GLLB-SC predicts that a (112̄0)-oriented surface of rhombohedral CsGeCl₃ (7.7 Å thick film) has a computed band gap of 5.0 eV.
HSE06+D3(BJ) predicts that the (11-20) surface of Be2BiI (space group P3m1) (10.3 Å film) (remark: doubtful: the cells may differ in a second way, such as a distortion that only some of them made, so their differences needn't come from the stated change) has a computed band gap of 1.7 eV.